DFT results

| formula | symmetry | case | functional | density of states N(E) averaged over approximately EF ± 0.4 eV [states/eV per atom] | maximum site-projected spin moment [μB] |
|---|---|---|---|---|---|
| Mn4Ni3Pd | Im-3m | at 4 GPa | DFT-PBE | 0.704 | 3.756 |